DFT results

| crystal | symmetry | system | theory | remark | result |
|---|---|---|---|---|---|
| diamond (carbon) | - | V_C–Ge_C complex, spin magnetic moments of 1 and 0 μB in charge states -1 and -2, respectively | DFT-HSE06 | such energies were too low in their lab check | vertical emission energy for recombination of a conduction band electron with the defect in charge state -1 2.47 eV; E_abs for electron photoemission to the conduction band from q = -2 (vertical) 2.58 eV; vertical optical emission energy, defect to valence band, charge -2 before capture 2.71 eV; vertical optical transition energy for hole ionization at q = -1 2.82 eV |
| m-hafnium(IV) oxide | - | Br_O, O site in a shell of 3 Hf, mean radius 2.08 Å, charge states +3 and +2 with net moments of 0 μB and 1 μB respectively | HISS | it has rearranged away from the named sites; a lower electronic state was found; one charge is never the lowest (negative U); such values missed their lab check | vertical emission energy for recombination of a conduction band electron with the defect in charge state +3 1.65 eV |
| diamond cubic Si | Fd-3m | Sn on Si's site next to interstitial H, net spin 1 μB at charge 0 and 0 μB at charge -1 | DFT-HSE06 | one charge is never the lowest (negative U); such energies were too low in their lab check | vertical emission energy for recombination of a conduction band electron with the defect in charge state 0 0.44 eV; E_abs for electron photoemission to the conduction band from q = -1 (vertical) 0.66 eV; vertical optical emission energy, defect to valence band, charge -1 before capture 0.48 eV; vertical optical transition energy for hole ionization at q = 0 0.70 eV |
| α-quartz SiO2 | P3221 | vacancy of Si, net spin 1 μB at charge -3 and 0 μB at charge -4, in a metastable form at charge -4 | DFT-r2SCAN | an unsure charge correction; such energies were too low in their lab check | vertical emission energy for recombination of a conduction band electron with the defect in charge state -3 0.27 eV; E_abs for electron photoemission to the conduction band from q = -4 (vertical) 2.76 eV; vertical optical emission energy, defect to valence band, charge -4 before capture 3.85 eV; vertical optical transition energy for hole ionization at q = -3 6.33 eV |
| baddeleyite (zirconium(IV) oxide) | - | Te_O, O site in a shell of 3 Zr, mean radius 2.09 Å, charge states 0 and -1 with net moments of 0 μB and 1 μB respectively | HISS | the host also self-traps holes; such values missed their lab check | vertical optical emission energy, defect to valence band, charge -1 before capture 4.68 eV |
| beta-trisilicon tetranitride | - | Cᵢ, spin-polarized, total moment 1 μB at charge state +3 and 0 μB at charge state +2, not the lowest-energy structure but a metastable one at charge state +2 | HISS | such values missed their lab check | vertical emission energy for recombination of a conduction band electron with the defect in charge state +3 3.82 eV; vertical optical transition energy for hole ionization at q = +3 2.80 eV |
| 4H-carborundum | - | V_Si–V_Si complex, Si_h–Si_k site pair, M(q = -2) = 6 μ_B, M(q = -3) = 5 μ_B, metastable state for q = -2 and for q = -3 | DFT-HSE06 | the same atoms are lower as another defect; the pair isn't bound at some charges; such energies were too low in their lab check | vertical emission energy for recombination of a conduction band electron with the defect in charge state -2 0.16 eV; E_abs for electron photoemission to the conduction band from q = -3 (vertical) 0.80 eV; vertical optical emission energy, defect to valence band, charge -3 before capture 2.35 eV; vertical optical transition energy for hole ionization at q = -2 2.98 eV |
| monoclinic InGaZnO₄ (indium gallium zinc oxide) | P2/m | Se_O, cations ordered, O site, first shell of 2 Ga + 2 Zn with mean distance 2.03 Å, m_tot = 1 μB at q = +3 and 0 μB at q = +2, metastable (not lowest-energy) state at q = +3 | HISS | one charge is never the lowest (negative U); such values missed their lab check | vertical emission energy for recombination of a conduction band electron with the defect in charge state +3 2.27 eV; vertical optical transition energy for hole ionization at q = +3 1.78 eV |
| beta-gallium sesquioxide | - | Cr_Ga, Ga site in a shell of 4 O, mean radius 1.84 Å, charge states +3 and +2 with net moments of 0 μB and 1 μB respectively | DD-r2SCAN | such values missed their lab check | vertical emission energy for recombination of a conduction band electron with the defect in charge state +3 3.60 eV |
| wurtzite AlN | P63mc | Ge on N's site, net spin 2 μB at charge +1 and 1 μB at charge 0 | DD-r2SCAN | such values missed their lab check | vertical emission energy for recombination of a conduction band electron with the defect in charge state +1 2.99 eV; E_abs for electron photoemission to the conduction band from q = 0 (vertical) 4.62 eV; vertical optical emission energy, defect to valence band, charge 0 before capture 2.02 eV; vertical optical transition energy for hole ionization at q = +1 3.66 eV |
| wurtzite GaN | P63mc | N on Ga's site, net spin 1 μB at charge +3 and 0 μB at charge +2 | DFT-HSE06 | such energies were too low in their lab check | vertical emission energy for recombination of a conduction band electron with the defect in charge state +3 2.21 eV; vertical optical transition energy for hole ionization at q = +3 1.00 eV |